Calculated properties

| Compound | Symmetry | Functional | Result |
|---|---|---|---|
| cubic Mn28 Ni1 | I$\bar{4}$3m, no. 217 | DFT (r2SCAN) | density ρ 6.51 g/cm3; formation energy with respect to competing phases 78 meV per atom; crystal binding energy relative to isolated atoms 3.22 eV atom⁻¹; density of states at the Fermi energy 0.65 per eV per atom |
| La7Ga16MoO36 | Cm | DFT (r2SCAN) | density ρ 5.97 g/cm3; formation energy with respect to competing phases 72 meV per atom; crystal binding energy relative to isolated atoms 5.54 eV atom⁻¹ |
| tetragonal C4 Nb4 Ti1 | I4/m, no. 87 | DFT (r2SCAN) | density ρ 7.02 g/cm3; formation energy with respect to competing phases 16 meV per atom; crystal binding energy relative to isolated atoms 7.48 eV atom⁻¹; density of states at the Fermi energy 0.42 per eV per atom |
| SrRu2O6 | P-31m | DFT (r2SCAN) | density ρ 5.17 g/cm3; formation energy with respect to competing phases -46 meV per atom; crystal binding energy relative to isolated atoms 5.16 eV atom⁻¹ |